First-principles data

| formula | functional | remark | result |
|---|---|---|---|
| MoS2 with 15% WS2, doped with 10^17.85 cm⁻³ P, grown at 650 °C with anion share 0.62 | Our DFT code (r2SCAN) | an upper limit | log₁₀ of the charge carried by compensating defects in e per cm³ 12 |
| WSe2, doped with 10^20.6 cm⁻³ Ta, grown at 600 °C with anion share 0.3 | VASP (PBEsol) | an upper limit | log₁₀ of the charge carried by compensating defects in e per cm³ 12 |
| Ge:Ga (N_Ga = 10^20.11 cm⁻³, T_growth = 720 °C) | Our DFT code (r2SCAN) | an upper limit | log₁₀ of the charge carried by compensating defects in e per cm³ 12 |
| Na-doped Cu2O (10^18 cm⁻³) grown at 880 °C with an anion share of 0.4 | HSE06 defect energies in mass-action equilibrium | - | log₁₀ of the charge carried by compensating defects in e per cm³ 13.93 |
| Be-doped BAs (10^18.95 cm⁻³) grown at 900 °C with an anion share of 1 | VASP (PBEsol with hybrid band edges) | an upper limit | log₁₀ of the charge carried by compensating defects in e per cm³ 12 |
| P-doped ZnTe (10^17.9 cm⁻³) grown at 750 °C with an anion share of 0.55 | Our DFT code (r2SCAN) | an upper limit | log₁₀ of the charge carried by compensating defects in e per cm³ 12 |
| 4H-SiC crystal grown at 1400 °C (anion share 0.8) with Al incorporated at 10^17.55 cm⁻³ | Our DFT code (r2SCAN) | an upper limit | log₁₀ of the charge carried by compensating defects in e per cm³ 12 |
| Nb-doped MoTe2 (10^19.3 cm⁻³) grown at 800 °C with an anion share of 0.3 | Our DFT code (r2SCAN) | an upper limit | log₁₀ of the charge carried by compensating defects in e per cm³ 12 |
| Be-doped GaP (10^17.3 cm⁻³) grown at 750 °C with an anion share of 0.3 | Our DFT code (r2SCAN) | an upper limit | log₁₀ of the charge carried by compensating defects in e per cm³ 12 |
| arsenic-doped CdTe containing 20 mol% ZnTe, with a dopant concentration of 10^17.4 cm⁻³, grown at 420 °C and anion share 0.2 | Our DFT code (r2SCAN) | an upper limit | log₁₀ of the charge carried by compensating defects in e per cm³ 12 |
| Nb-doped WS2 (10^18.5 cm⁻³) grown at 650 °C with an anion share of 0.3 | VASP (PBEsol) | an upper limit | log₁₀ of the charge carried by compensating defects in e per cm³ 12 |
| CuInSe2, doped with 10^18 cm⁻³ P, grown at 600 °C with anion share 1 and copper share 0.8 | VASP (PBEsol with hybrid band edges) | - | log₁₀ of the charge carried by compensating defects in e per cm³ 20.41; μ − μ_sat 0.147 eV |